Simulation summary

cesium rubidium rhodium oxide Cs₃RbRhO₄ (Cm, #8), [010]–[100] shear strain: +3.6%
functional: M08-HX
maximum local spin moment: 1.929 μB

molybdenum chromium tantalum nitride Mo₂CrTaN₄ (P3̄m1, #164)
functional: HSE06
DOS within ~0.2 eV of E_F: 0.263 states/eV per atom
VRH shear modulus G: 240.2 GPa
Young's modulus (Voigt–Reuss–Hill average): 586.8 GPa
elastic constant C11: 652.1 GPa
elastic constant C12: 212.8 GPa
elastic constant C13: 160.4 GPa

KRhSe2 (R-3m)
functional: LDA
harmonic mean of the directional hole effective masses: 1.187 m₀

Sr₂Pd₃ZnGa₄ intermetallic (P4̄m2, #115)
functional: r²SCAN
elastic constant C33: 100.8 GPa
elastic constant C44: 27.10 GPa
Poisson's ratio (Hill): 0.382
polycrystalline longitudinal elastic wave velocity v_l: 3.940 km s⁻¹
transverse wave speed c_T in a polycrystalline solid: 1.723 km s⁻¹
Θ_D (elastic): 213.3 K

FeNi₉Cu₂ intermetallic (P4/mmm, #123)
functional: PBEsol+DMFT
maximum long-time d-shell magnetic moment in the paramagnetic phase: 2.476 μB
largest instantaneous d-shell magnetic moment: 2.714 μB

Ni₃CuInBi intermetallic (P3m1, #156)
functional: PET-OMat-S (machine-learned potential)
remark: without LO-TO splitting
highest phonon wavenumber at q = 0 (without LO–TO splitting): 196 cm⁻¹

Ta₅Mn₂ intermetallic (C2/m, #12)
functional: MACE-MPA-0 (machine-learned potential)
wavenumber of the lowest-lying optical phonon at the Brillouin zone centre (negative if imaginary): 89.42 cm⁻¹

HfW2TaC4 (C2/m)
functional: SOGGA
DOS within ~0.2 eV of E_F: 0.260 states/eV per atom